diamond cubic Si, Al-Te pair (AlSi–TeSi), net spin 0 μB at charge +1 and 1 μB at charge 0 | DFT-HSE06 (remark: depends on the cell's size; such values missed their lab check) | photoluminescence linewidth at 0 K for recombination of a valence-band hole with the defect in charge state 0: 0.06 eV
zinc-blende SiC, substitutional Pt impurity at the Si site (PtSi), net spin 2 μB at charge 0 and 3 μB at charge -1 | DFT-HSE06 (remark: the spin is unsure; such values missed their lab check) | photoluminescence linewidth at 0 K for recombination of a valence-band hole with the defect in charge state -1: 0.34 eV